Calculated properties

Task: estimate the r2SCAN with a full core hole result for an O atom (of a hydroxyl; neighbours Zn at 2.00 Å (which has 5 O), Zn at 2.05 Å (4 O), In at 2.21 Å (5 O); H at 1.001 Å; 1.0 Å from the defect) at interstitial H (charge +1; as a hydroxyl; nearest metals Zn at 2.4 Å, Zn at 2.4 Å, In at 2.5 Å, Ga at 2.6 Å and Ga at 2.9 Å) in a-InGaZnO4 (cooling rate 3 K/ps) (convolved with a 1 eV broadening function, energies calibrated on the observed peak of ZnO) (remark: not checked against measurements; a learned potential made the glass; includes a lasting rearrangement of the glass).
Answer: cross section at the 1st of 3 maxima in the O K-edge NEXAFS spectrum 1.70 Mb, σ_abs at O K-edge peak 2 of 3 0.43 Mb and O K-edge XANES peak cross-section (peak 3 of 3) 0.38 Mb

Q: What does r2SCAN with a full core hole give for an O atom (neighbours Zn at 2.01 Å (which has 4 O), Ga at 2.17 Å (5 O), In at 2.18 Å (6 O), In at 2.27 Å (6 O)) in amorphous In-Ga-Zn oxide (In:Ga:Zn = 2:1:2) (defect-free, quenched sample 5, 1 eV broadening, energy scale calibrated to ZnO's measured peak) (remark: not checked against measurements; a learned potential made the glass)?
A: The cross section at the 1st of 3 maxima in the O K-edge NEXAFS spectrum is 1.13 Mb, the σ_abs at O K-edge peak 2 of 3 is 0.73 Mb and the O K-edge XANES peak cross-section (peak 3 of 3) is 0.30 Mb.

Q: What does r2SCAN with a full core hole give for an O atom (neighbours In at 2.08 Å (which has 6 O), In at 2.09 Å (5 O), In at 2.12 Å (6 O), In at 2.53 Å (7 O)) in a-InZnO (In:Zn = 5:1) (quenched, defect-free, sample ID 6, 1 eV broadening applied, energy calibrant: measured ZnO peak) (remark: not checked against measurements; a learned potential made the glass)?
A: The cross section at the 1st of 2 maxima in the O K-edge NEXAFS spectrum is 0.92 Mb and the σ_abs at O K-edge peak 2 of 2 is 0.81 Mb.

Task: estimate the r2SCAN with a full core hole result for an O atom (neighbours Zn at 1.96 Å (which has 4 O), Zn at 1.97 Å (4 O), Ga at 2.01 Å (5 O), In at 2.13 Å (5 O)) in a-InGaZnO (In:Ga:Zn = 1:3:6) (quenched, defect-free, sample ID 5, 1 eV broadening applied, energy calibrant: measured ZnO peak) (remark: not checked against measurements; a learned potential made the glass).
Answer: cross section at the 1st of 5 maxima in the O K-edge NEXAFS spectrum 1.11 Mb, σ_abs at O K-edge peak 2 of 5 0.69 Mb, O K-edge XANES peak cross-section (peak 3 of 5) 0.71 Mb, cross section at the 4th of 5 maxima in the O K-edge XANES 0.62 Mb and cross section at the 5th of 5 maxima in the O K-edge XANES 0.41 Mb